Calculated properties

r2SCAN predicts that the nitrogen-lithium pair (N(O)–Liᵢ) in low quartz (SiO₂) (net spin moment: 1 μB for charge -1, 0 μB for charge -2, metastable defect configuration for charge -2) (remark: one charge is never the lowest (negative U); the pair isn't bound at some charges; one vibration describes it poorly; such values missed their lab check) has a Huang–Rhys factor in charge state -1, starting from the geometry of charge state -2 of 75, an effective phonon energy at charge -1, -1/-2 configuration coordinate of 26 meV, an effective phonon energy at charge -2, -1/-2 configuration coordinate of 43 meV and a 0 K emission peak width (FWHM) for capture of a VBM hole by the -2 charge state of 0.73 eV.
RPBE//rev-vdW-DF2 predicts that the reaction SiH3CH3* → CH3* + SiH3* on Si-terminated CoSi2(111) precovered with 0.7 iPr-dad per nm² (1.49 nm² cell, iPr-dad: 1,4-diisopropyl-1,4-diazabutadiene) (remark: the clean surface's cell may differ in width) has a ΔETS relative to the clean surface (gas-phase reference for both) of 0.27 eV.
HSE06 on r²SCAN geometries predicts that Be_Si substitutional defect at a 90° Shockley partial with C core in SiC in F4̄3m (Burgers vector 1/6⟨112⟩, line along ⟨110⟩, glide plane (111), core structure: glide set, with the double-period reconstruction, one defect per 12.3 Å of line) (remark: the same calculation in r2SCAN missed its lab check in Si) has a dislocation binding energy for a Fermi level 0.55 eV above the valence band maximum, positive if attractive of 1.83 eV and a dislocation binding energy for a Fermi level 2.23 eV above the valence band maximum, positive if attractive of 0.37 eV.
PBEsol + Kubo-Greenwood gives Ni randomly substituted for Ru in AlRu in Pm3̄m (c = 11.8/100 per lattice site, or 24% relative to Ru sites only, static ions, directional average) an electrical resistivity in the T → 0 limit of 28.4 uOhm cm and a specific residual resistivity of the defects ρ0/c of 2.4 μΩ cm per % of sites.
HSE06 predicts that N on O's site next to Ti on Mg's site in MgO in Fm-3m (charge -1, spin 1, about C2 symmetry, nucleus: Ti with 1 N at 2.08 Å and 5 O at 2.19 to 2.20 Å, part of the defect and with the most spin) (remark: transition-metal guests' couplings missed their lab check; much of the isotropic part may be the PAW potential's error; the orbital term is left out, and may be large) has a principal titanium-47 hyperfine parameter closest to zero of 26.4 MHz, a principal titanium-47 hyperfine parameter of intermediate magnitude of 43.9 MHz, a largest-magnitude principal value of the ⁴⁷Ti hyperfine tensor of 45.3 MHz and an a_iso^core(⁴⁷Ti) of 49.4 MHz.
PBEsol on HSE06 geometries gives a rhodium substitutional on zirconium (Rh(Zr)) in monoclinic ZrO₂ (charge +2, spin 3/2, about C1 symmetry, nucleus: O with 1 Rh at 1.83 Å and 2 Zr at 2.29 to 2.56 Å, 1.83 Å from the atom with the most spin) (remark: a lower, rearranged state exists) an isotropic ¹⁷O HFCC of -8.39 MHz, an anisotropic ¹⁷O hyperfine coupling constant b (A∥ = a + 2b) of 14.0 MHz, a ¹⁷O quadrupole coupling constant of -3.14 MHz and a spin density integrated over the atom's Voronoi cell of 0.547 electrons.
r2SCAN gives interstitial magnesium (Mgᵢ) in zinc-blende AlSb (net charge +2 e) an isotropic on-site force constant of Mg of 3.7 eV/Å².
r²SCAN+rVV10 predicts that pyridine adsorbed on AlN(10-10), with one OH on each top Al and one H on each top N (coverage 1.08 per nm², intact) (remark: the surface is metastable, as it has a lower form) has a Q_Bader(adsorbate), net of 0.05 e and a ΔE_vac on adsorption of -0.62 eV.
TASK predicts that Zn replacing Al near the interface of an amorphous Al₂O₃ layer on amorphous In₃GaZn₂O₈ (site in the amorphous Al₂O₃ film, 1.2 Å off interface 2, CN = 4 (O)) (remark: one site in one model; involves a charge at which the stack's own anions bond to each other; the same calculation in HSE06 missed its lab check) has an effective correlation energy U for defect charge q = 0 of 0.22 eV.
HSE06 ΔSCF on r²SCAN geometries predicts that a Zn atom (neighbours O at 1.98, 1.99 and 2.01 Å; H at 1.76 Å; nearest metal Zn at 2.96 Å; 1.76 Å from the defect) at an O vacancy holding two H (charge +2; as one H on metal and a hydroxyl; the missing O was bonded to 1 In and 3 Zn; nearest metals Zn at 1.9 Å, Zn at 2.0 Å, In at 2.2 Å, Zn at 2.2 Å and Zn at 2.8 Å) in amorphous In-Zn oxide (In:Zn = 1:2) (remark: not checked against measurements; a learned potential made the glass; without the cell's charged background, about 0.2 eV higher per unit of positive charge) has a Zn 2p XPS binding energy shift vs. the mean over Zn atoms in the defect-free film of 0.58 eV.
r2SCAN predicts that interstitial-type B defect near the boundary of a SiO₂ layer on Si₃N₄ (1.1 Å into the amorphous Si3N4 from interface 2, bonded to 1 N + 2 O at charge +3, bonded to 1 N + 1 O + 1 Si at charge -1, Fermi level at the VBM of amorphous Si3N4, against α-rhombohedral B) (remark: one site in one model; includes a wider rearrangement of the stack; its rebonding leaves an atom further out short of a bond; not checked against measurements) has a formation energy of the +3 charge state of -0.22 eV.
r2SCAN predicts that an ordered alloy with Cr on 1 of 16 Ru sites in Ru in P63/mmc (neutral Ru15Cr cell of symmetry P-6m2, in tension along [0001], other stresses relaxed) has a lateral strain ε_lat parallel to [21̄1̄0] at 1% axial extension of -0.2 %, a lateral strain ε_lat parallel to [21̄1̄0] at 2.5% axial extension of -0.5 %, a lateral strain ε_lat parallel to [21̄1̄0] at 5% axial extension of -0.9 %, a lateral strain ε_lat parallel to [21̄1̄0] at 7.5% axial extension of -1.2 %, a lateral strain ε_lat parallel to [21̄1̄0] at 10% axial extension of -1.6 % and a lateral strain ε_lat parallel to [21̄1̄0] at 12.5% axial extension of -2.0 %.
r2SCAN predicts that Bi at the [11̄0] Σ19 (116) symmetric tilt grain boundary in bcc Mo (segregation site: most open Mo, boundary area per solute atom = 0.61 nm²) (remark: this method missed its lab check) has a solute segregation energy, referenced to a substitutional site in bulk Mo (negative values favour segregation) of -2.05 eV.
ωB97M-V//ωB97X-D3(BJ) predicts that the gas-phase ion-pair formation e⁻ + Mg(NH2)(NHtBu) → Mg(NHtBu)⁺ (rearranged) + NH2⁻ + e⁻ (remark: not checked against measurements) has a 0 K thermochemical threshold energy of 9.53 eV.
RPBE at r²SCAN's lattice gives F on O's site next to interstitial H in cubic Sc2O3 in Ia-3 (charge 0, C1 symmetry, local vibrational mode: the 2nd highest of 3) a harmonic wavenumber for a supercell of 80 lattice sites with single-k-point sampling of 1252 1/cm.
ωB97M-V//ωB97X-D3(BJ) predicts that the reactant complex of the gas-phase ligand exchange PtF6 + SiH2Cl2 → PtHF5 + SiHCl2F (triplet) (remark: not checked against measurements; strong spin-orbit coupling is left out) has a ΔH(298 K) relative to separated reactants of -6.7 kJ mol⁻¹.
r²SCAN+rVV10 gives one He atom in amorphous Na2Si2O5 (at one cell's bottleneck, in a ring of 2 Na, 4 Si and 6 O atoms, centred 1.56 Å from the nearest atom of the undisturbed glass, closest contact He to Na 2.22 Å) (remark: not checked against measurements; a learned potential made the glass; bonds of the glass change) an overall permeation barrier along the optimal minimum-energy path (MEP) through the glass, referenced to the isolated gas species of 0.66 eV, a diffusion energy barrier ΔE_diff (top of the easiest pathway through the glass, with the lowest-energy site as zero) of 0.68 eV and a change in the permeation barrier due to zero-point motion of 0.05 eV.
G0W0@ωB97X-D3(BJ)//ωB97X-D3(BJ) predicts that gaseous OH (name: hydroxyl radical) (remark: not checked against measurements) has a binding energy of occupied level 7, counted from the highest, with levels of like energy grouped of 33.2 eV.
r²SCAN+rVV10 gives the reaction N-H* + Ta(NMe2)5 → N-Ta(NMe2)4* + HNMe2 (first ligand exchange) on TiN(111), with a full layer of NH in the places of the next N (0.93 nm² cell) a Ta-N internuclear distance across the new bond in the optimized product structure of 1.99 Å.
HSE06 predicts that interstitial zinc (Znᵢ) in ordered Ga₀.₂₅Al₀.₇₅P in P4̄3m (chemically ordered alloy) (remark: a further charge may be stable; a lower state may be missing; the guest may have taken a host atom's site; this method missed its lab check) has a minimum stable charge state of 0.00 e.
rev-vdW-DF2 on r²SCAN+rVV10 geometries predicts that one O atom on free-standing monolayer H-phase MoS₂ with the closest cross-face pair of S vacancies (permeation TS) (remark: bonds of the sheet break open) has a total spin magnetic moment of 2 μ_B.
HSE06 on r²SCAN geometries predicts that an O atom (bonded to 3 Ga; 2.84 Å from the defect) at an O vacancy holding two H (charge 0; as two H on metals; the missing O was bonded to 3 Ga; nearest metals Ga at 1.9 Å, Ga at 2.3 Å, Ga at 2.4 Å, Ga at 2.9 Å and Ga at 3.0 Å) in non-crystalline In-Ga oxide of metal composition In:Ga = 1:2 (remark: such values missed their lab check; a learned potential made the glass) has a ¹⁷O C_Q of 6.53 MHz.
r²SCAN on r²SCAN+rVV10 geometries gives a surface Ti atom (bonded to 9 Ti, and to O and C of the adsorbate; level with the adsorbate-free surface's top heavy atom; one of 3 alike) beside reacted acetic acid (split into C2H3O (on Ti) and OH (on Ti)) on clean Ti(0001) surface (areal coverage of 0.84 per square nanometer) (remark: other products may be lower) a Bader effective charge of titanium in the ground state of 0.48 e, an atoms-in-molecules (AIM) charge on Ti with the core vacancy present and its charge counted of -0.30 e and a range of initial-state Ti 2p3/2 core-level shifts among like atoms (max − min) of 0.29 eV.
r²SCAN+rVV10 predicts that a free-standing 4-cation-layer film of hexagonal P-3m1 La₂O₃ with (0001) faces (per face, 3 O removed and 2 N added, repeated 1 times, per 53 Å² cell, 2×2 periodicity, orientation indexed to a = 3.9 Å, b = 3.9 Å, c = 6.1 Å) (remark: not checked against measurements) has a bond length averaged over cation layer 1 as counted from each of the two surfaces of 2.425 Å and a bond length averaged over cation layer 2 as counted from each of the two surfaces of 2.445 Å.
G0W0@ωB97X-D3(BJ)//ωB97X-D3(BJ) predicts that gaseous Mo(NtBu)F2 (name: (tert-butylimido)difluoromolybdenum) (remark: not checked against measurements) has a binding energy of occupied level 7, counted from the highest, with levels of like energy grouped of 13.6 eV, a binding energy of occupied level 8, counted from the highest, with levels of like energy grouped of 13.9 eV, a binding energy of occupied level 9, counted from the highest, with levels of like energy grouped of 13.9 eV, a binding energy of occupied level 10, counted from the highest, with levels of like energy grouped of 14.3 eV, a binding energy of occupied level 11, counted from the highest, with levels of like energy grouped of 14.4 eV and a binding energy of occupied level 12, counted from the highest, with levels of like energy grouped of 14.4 eV.
r2SCAN gives an O atom (bonded to 2 In, 1 Ga and 1 Zn; 3.48 Å from the defect) at an O vacancy (charge 0; the missing O was bonded to 1 In and 2 Ga; nearest metals In at 1.4 Å, Ga at 1.8 Å, Ga at 2.3 Å, In at 3.5 Å and In at 3.5 Å) in amorphous phase of In-Ga-Zn-O with 3:1:1 cation stoichiometry (remark: such values missed their lab check; a learned potential made the glass; it may ionize in a larger cell) a ¹⁷O C_Q of 3.16 MHz and an electric-field-gradient (EFG) asymmetry η of 0.68.
HSE06 predicts that a C dangling bond (backed by three C, a C on a Si site of the top layer) with Al in place of the C near the interface of SiO2 on the polar faces of 4H-SiC (model 4) (1.1 Å deep in 4H-SiC, interface 1, Si-face (0001) 4H-SiC/SiO₂) (remark: one site in one model) has a total spin moment in charge state 0 of 0.00 μ_B, a nearest-neighbor distance of the Al atom, to C, charge state 0 of 1.913 Å and an IAO partial charge on Al (charge state 0) of 0.98 e.
PBE0-D3(BJ)/SMD//B3LYP-D4 predicts that hydrolytic cleavage of the B–N bond of the BN cluster B(NH₂)₂-NHB(NH₂)₂ in aqueous solution, aided by H₃PO₄ (3 additional explicit H₂O, etchant at 1 mol L⁻¹, associative reaction path) (remark: this method missed its lab check; the change with temperature is unreliable; probably overstates the barrier, as another protonated group would leave first) has a common logarithm of the transition-state theory (TST) rate per bond per second in 1 molar etchant at 80 °C of 3.3 and a common logarithm of the transition-state theory (TST) rate per bond per second in 1 molar etchant at 160 °C of 5.1.
DD-PBE0 on HSE06 geometries predicts that Li on C's site in C in Fd-3m (charge +1, spin 1, about C3v symmetry) (remark: may be spin-contaminated) has a total carbon spin population of 1.79 electrons and a total lithium spin population of 0.21 electrons.
RPBE//rev-vdW-DF2 predicts that the reaction Al(C2H5)2(Cp)* → Al(C2H5)(Cp)* + C2H5* on Al/Cu-terminated η2-CuAl(001) (axes b < c < a) (remark: this method puts whole depositions too far uphill; an adsorbate's ring lies on the surface, and has nearly left its metal) has a reaction energy relative to isolated adsorbed species, without coadsorbate interactions of -0.45 eV.
r²SCAN+rVV10 gives Fe-doped wurtzite AlN with Fe on 25% of cation sites (fully relaxed Al₃₆Fe₁₂N₄₈ supercell, one special quasi-random structure) (remark: the gap is narrow, which makes responses unsure; an electronic state is unsure) a longitudinal acoustic velocity along c (open circuit) of 9.81 km s⁻¹.
r²SCAN+rVV10 gives Nd-substituted BaTiO₃ perovskite (2 Nd replacing Ba, 1 Ba vacancy, 8-f.u. cell) (lowest-energy configuration found, zero stress, space group P4mm, pseudocubic axes with a ≤ b ≤ c) (remark: not checked against measurements; includes local shifts around the defects) a mean Ti polar displacement ⟨ua⟩ of 0.000 Å, a mean polar off-centring of titanium along the b axis of 0.000 Å and an average polar shift of Ti in the c direction of 0.143 Å.